First-principles data

Ba-alloyed SrTiO3 perovskite with 4 Ba on the Sr sublattice per 8 formula units (one quasi-random cell, (001) film clamped to the lattice of LaNiO3, space group P42mc, pseudocubic axes a ≤ b) was studied in r2SCAN+rVV10 (remark: not checked against measurements; functionals give different forms of the perovskite cell; for one orientation of the dopants; the cell is polar, so this may be a frozen ferroelectric's response; omits the quantum motion that keeps real SrTiO3 non-polar; includes local shifts around the defects), where its ionic polarization from formal charges equals 42.2 μC/cm². Within r2SCAN+rVV10, a coherent rutile TiO2/SnO2 multilayer with periodic (101) stacking (1 and 1 cation planes in turn, stress-free, space group Pc, the ideal rutile cell's axes) (remark: not checked against measurements; the cell is polar, so this may be a frozen ferroelectric's response; undoped rutile TiO2 comes out much too soft) is found to have an ionic polarization from formal charges of 11.4 μC/cm². Within DFT (LDA), the perovskite phase of SrTiO3 ((111) film clamped to the lattice of SrIrO3, space group Cc, pseudocubic axes a ≤ b ≤ c) (remark: not checked against measurements; functionals disagree on how polar it is; the cell is polar, so this may be a frozen ferroelectric's response; omits the quantum motion that keeps real SrTiO3 non-polar) is found to have an ionic polarization from formal charges of 7.9 μC/cm². (Lu, Ta) co-doped rutile TiO2 with 1 Lu and 1 Ta on Ti sites in 8 formula units (lowest arrangement found, stress-free, space group Cm, the ideal rutile cell's axes a ≤ b) was studied in DFT (LDA) (remark: not checked against measurements; the cell is polar, so this may be a frozen ferroelectric's response; undoped rutile TiO2 comes out much too soft; includes local shifts around the defects), where its ionic polarization from formal charges equals 3.1 μC/cm². CaTiO3 perovskite with 2 La on Ca sites and 1 calcium vacancy per 8 f.u. (lowest arrangement found, stress-free, space group Pmm2, pseudocubic axes a ≤ b ≤ c) was studied in DFT (LDA) (remark: not checked against measurements; the perovskite cell's tilts and polarity may come from its cation order; the cell is polar, so this may be a frozen ferroelectric's response; includes local shifts around the defects), where its ionic polarization from formal charges equals 25.3 μC/cm². Within DFT (LDA), rutile TiO2 with 1 Mg for Ti and 1 O vacancy in 8 formula units (lowest arrangement found, (101) film clamped to the lattice of MoO2, space group P1, the ideal rutile cell's axes) (remark: not checked against measurements; for one orientation of the dopants; the cell is polar, so this may be a frozen ferroelectric's response; undoped rutile TiO2 comes out much too soft; includes local shifts around the defects) is found to have an ionic polarization from formal charges of 15.3 μC/cm². Within DFT (LDA), oxygen-deficient Ga-doped rutile TiO2 (2 Ti-site Ga and 1 O vacancy in 8 f.u.) (lowest arrangement found, (110) film at +2% biaxial strain, space group P1, the ideal rutile cell's axes a ≤ b) (remark: not checked against measurements; for one orientation of the dopants; the cell is polar, so this may be a frozen ferroelectric's response; undoped rutile TiO2 comes out much too soft; includes local shifts around the defects) is found to have an ionic polarization from formal charges of 14.1 μC/cm². Within DFT (LDA), sulfur-alloyed rutile TiO2 containing 1 S in place of O per 8 formula units (stress-free, space group Cm, the ideal rutile cell's axes a ≤ b) (remark: not checked against measurements; the cell is polar, so this may be a frozen ferroelectric's response; undoped rutile TiO2 comes out much too soft; includes local shifts around the defects) is found to have an ionic polarization from formal charges of 23.7 μC/cm². Within r2SCAN+rVV10, oxygen-deficient Mg-doped rutile TiO2 (1 Ti-site Mg and 1 O vacancy in 8 f.u.) (lowest arrangement found, (110) film at -2% biaxial strain, space group Cm, the ideal rutile cell's axes a ≤ b) (remark: not checked against measurements; for one orientation of the dopants; the cell is polar, so this may be a frozen ferroelectric's response; undoped rutile TiO2 comes out much too soft; includes local shifts around the defects) is found to have an ionic polarization from formal charges of 15.2 μC/cm². Within DFT (PBEsol), RP Sr4Ti3O10 ((001) film at +0.5% biaxial strain, space group Cmc21, the ideal Ruddlesden-Popper cell's axes a ≤ b) (remark: not checked against measurements; functionals disagree on whether it's polar; the cell is polar, so this may be a frozen ferroelectric's response; its symmetry isn't settled) is found to have an ionic polarization from formal charges of 4.5 μC/cm². anatase TiO2 co-doped with 1 Y on Ti and 1 F on O sites per 16 formula units (lowest arrangement found, stress-free, space group Pm, the ideal anatase cell's axes a ≤ b) was studied in r2SCAN+rVV10 (remark: not checked against measurements; the cell is polar, so this may be a frozen ferroelectric's response; includes local shifts around the defects), where its ionic polarization from formal charges equals 2.2 μC/cm². Within DFT (PBEsol), silicon-alloyed rutile TiO2 containing 1 Si in place of Ti per 8 formula units ((110) film at +2% biaxial strain, space group P1, the ideal rutile cell's axes a ≤ b) (remark: not checked against measurements; functionals disagree on how polar it is; for one orientation of the dopants; the cell is polar, so this may be a frozen ferroelectric's response; undoped rutile TiO2 comes out much too soft; includes local shifts around the defects) is found to have an ionic polarization from formal charges of 3.5 μC/cm². Hf-alloyed BaTiO3 perovskite with 1 Hf on the Ti sublattice per 8 formula units (stress-free, space group R3m, pseudocubic axes a ≤ b ≤ c) was studied in DFT (PBEsol) (remark: not checked against measurements; the cell is polar, so this may be a frozen ferroelectric's response; includes local shifts around the defects), where its ionic polarization from formal charges equals 20.9 μC/cm². the perovskite phase of SrTiO3 ((111) film at +2% biaxial strain, space group Cc, pseudocubic axes a ≤ b ≤ c) was studied in DFT (PBEsol) (remark: not checked against measurements; functionals give different space groups; the cell is polar, so this may be a frozen ferroelectric's response; omits the quantum motion that keeps real SrTiO3 non-polar), where its ionic polarization from formal charges equals 22.6 μC/cm². Within DFT (LDA), perovskite SrTiO3 with 4 Zr for Ti in 8 formula units (one quasi-random cell, stress-free, space group Cc, pseudocubic axes a ≤ b ≤ c) (remark: not checked against measurements; the cell is polar, so this may be a frozen ferroelectric's response; omits the quantum motion that keeps real SrTiO3 non-polar; includes local shifts around the defects) is found to have an ionic polarization from formal charges of 12.8 μC/cm². Within DFT (PBEsol), (Al, Ta) co-doped rutile TiO2 with 1 Al and 1 Ta on Ti sites in 8 formula units (lowest arrangement found, (110) film at +2% biaxial strain, space group P1, the ideal rutile cell's axes a ≤ b) (remark: not checked against measurements; for one orientation of the dopants; the cell is polar, so this may be a frozen ferroelectric's response; undoped rutile TiO2 comes out much too soft; includes local shifts around the defects) is found to have an ionic polarization from formal charges of 15.3 μC/cm². Within DFT (PBEsol), (Bi, Ta) co-doped rutile TiO2 with 1 Bi and 1 Ta on Ti sites in 8 formula units (lowest arrangement found, stress-free, space group Cm, the ideal rutile cell's axes a ≤ b) (remark: not checked against measurements; the cell is polar, so this may be a frozen ferroelectric's response; undoped rutile TiO2 comes out much too soft; includes local shifts around the defects) is found to have an ionic polarization from formal charges of 15.4 μC/cm². Within DFT (PBEsol), a (001)-oriented anatase TiO2/ZrO2 superlattice (1 and 1 cation planes in turn, stress-free, space group C2, the ideal anatase cell's axes a ≤ b) (remark: not checked against measurements; the cell is polar, so this may be a frozen ferroelectric's response) is found to have an ionic polarization from formal charges of 11.5 μC/cm².